At the r2SCAN meta-GGA level, an O atom (bonded to 2 In and 1 Ga; 3.21 Å from the defect) at an O vacancy (charge 0; the missing O was bonded to 3 In and 1 Ga; nearest metals In at 1.7 Å, Ga at 1.8 Å, In at 2.4 Å, In at 2.6 Å and Zn at 3.3 Å) in a-InGaZnO$_4$ at a low density of 5.53 g/cm³ (remark: such values missed their lab check; a learned potential made the glass; the sign means little, as η is near 1) shows a ¹⁷O QCC (C_Q) of -4.07 MHz and a quadrupolar asymmetry parameter η$_Q$ of 0.96.